unpassivated, adsorbate-free Si(001) surface, 2×1, reaction PH2C(CH3)3(g) → PHC(CH3)3* + H* (dissociative adsorption) at neighbouring atoms of two dimers in one row (bare Si and bare Si), slab model with a 2.36 nm² lateral cell / rev-vdW-DF2//r²SCAN+rVV10 (remark: not checked against measurements) / adsorption energy before reaction (negative if bound) -1.63 eV
(2×1) Si0.5Ge0.5(100) with one hydrogen atom chemisorbed on each atom of the surface dimers, etch step (*Si)2Ge(OH)2 + H2O(g) → (*Si)Ge(OH)3 + *SiH (H2O breaking the Ge-Si back bond; once the site has reacted with 1 H2O), Ge site with initial bond lengths Ge-O 1.79, 1.80 Å and Ge-Si 2.40, 2.41 Å, breaking the 2.41 Å bond, 1.22 nm² cell / HSE06-D3(BJ)//r²SCAN+rVV10 (remark: not checked against measurements; one random arrangement of the alloy) / adsorption energy before reaction (negative if bound) -0.48 eV / reaction energy (from the separated reactants to the product) 0.10 eV